| Formula | Space group | Functional | Remark | Energy of mixing from MnSi2 and MnGe2 in the I4/mmm structure [meV/atom] |
|---|---|---|---|---|
| MnSiGe | Fmm2 | HSE | doubtful: it includes the strain energy of another functional's geometry | 90.52 |